Simulation summary

formula; case; theory; remark; result
ZrO2(-111) (monoclinic, hydroxylated, bridging OH at 4.5 nm⁻²); C atom (bonded to 2 H, N and C) of intact adsorbed BuNH2, areal coverage of 0.75 per square nanometer; PBEsol ΔSCF on r²SCAN+rVV10 geometries; "its lab check passed, but had no case like this; a bond of the surface opens"; C 1s core ionization energy (relative to the vacuum level of the surface with no adsorbate, calibrated using one experimental peak) 290.51 eV
pristine (-111) facet of m-HfO2; "C atom (in C3H7O; bonded to 3 H and C; one of 2 alike) of the adsorbed product of the step Ti(OiPr)4 → Ti(OiPr)3* + OiPr*, areal coverage of 0.76 per square nanometer"; PBEsol ΔSCF on r²SCAN+rVV10 geometries; "its lab check passed, but had no case like this; the product may have lower forms"; C 1s core ionization energy (relative to the vacuum level of the surface with no adsorbate, calibrated using one experimental peak) 289.58 eV
pristine cobalt (0001) substrate; "C atom (in CH2O; bonded to 2 H and O, and to Co of the surface) of the adsorbed product of the step OMe* → H2C=O* + H* (earlier: OMe is adsorbed alone), areal coverage of 1.19 per square nanometer"; RPBE ΔSCF on r²SCAN+rVV10 geometries; the product may have lower forms; C 1s BE (vs. EF, one-point calibration to experiment) 284.59 eV
surface of dried amorphous SiO2, with exposed Si atoms under strain and 1.4 free OH per square nanometre; "C atom (bonded to H, 2 C and Mg; C-C 1.42 Å, C-Mg 2.33 Å; one of 5 alike) of intact adsorbed MgCp2, areal coverage of 0.69 per square nanometer"; HSE06 ΔSCF on r²SCAN+rVV10 geometries; "its lab check passed, but had no case like this; one small patch, and a learned potential made the glass; the surface is metastable, as it has a lower form; partly dissociated, with a bond stretched by over 18%; at best metastable, as a reacted form is lower"; C 1s core ionization energy (relative to the vacuum level of the surface with no adsorbate, calibrated using one experimental peak) 290.35 eV
clean TiN(100) slab; "C atom (in CH3Cl2Si; bonded to 3 H and Si) of reacted SiMeCl3 (split into CH3Cl2Si (on Ti) and Cl (on Ti)), areal coverage of 0.86 per square nanometer"; RPBE ΔSCF on r²SCAN+rVV10 geometries; "its lab check passed, but had no case like this; other products may be lower; the hole is probably overscreened in this small cell; a charge-transfer final state, so the main line may lie higher"; C 1s BE (vs. EF, one-point calibration to experiment) 284.59 eV
clean diamond(100)-(2×1) surface with symmetric dimers; "surface C atom (bonded to 3 C, and to O of the adsorbate; 0.1 Å above the adsorbate-free surface's top heavy atom; one of 2 alike) beside reacted acetic acid (split into C2H3O2 (on C) and H (on C)), areal coverage of 0.99 per square nanometer"; HSE06 ΔSCF on r²SCAN+rVV10 geometries; other products may be lower; "C 1s core ionization energy (relative to the vacuum level of the surface with no adsorbate, calibrated using one experimental peak) 291.79 eV; carbon 1s core-electron binding energy shift (ΔCEBE) from the same level in the substrate 0.79 eV"
chlorinated α-Al2O3 (0001), terminal Cl at 5.1 nm⁻², bridging OH at 5.1 nm⁻²; "C atom (in C9H24HfN3; bonded to 2 H, N and C; one of 3 alike) of the adsorbed product of the step O-H* + Hf(NEtMe)4 → O-Hf(NEtMe)3* + HNEtMe, areal coverage of 0.73 per square nanometer"; r²SCAN ΔSCF on r²SCAN+rVV10 geometries; "its lab check passed, but had no case like this; the product may have lower forms"; C 1s core ionization energy (relative to the vacuum level of the surface with no adsorbate, calibrated using one experimental peak) 292.30 eV
clean (101) face of TiO2 in the anatase structure; "C atom (in C2H6N; bonded to 3 H and N; one of 2 alike) of the adsorbed product of the step Ta(NMe2)5 → Ta(NMe2)4* + NMe2*, areal coverage of 0.86 per square nanometer"; PBEsol ΔSCF on r²SCAN+rVV10 geometries; "its lab check passed, but had no case like this; the product may have lower forms"; C 1s core ionization energy (relative to the vacuum level of the surface with no adsorbate, calibrated using one experimental peak) 290.61 eV